Calculated properties

Compound, Symmetry, System, Method, Remark, Maximum zone-center phonon frequency (no LO-TO splitting) [cm⁻¹], experimental value
AgBr, Fm-3m, on the lattice of AgCl, SCAN, without LO-TO splitting, 126, "unstrained AgBr (rock-salt, Fm-3m): zone-centre TO phonon 79.6 cm⁻¹"
hcp silver, P63/mmc, -, DFT (LDA), without LO-TO splitting, 188, -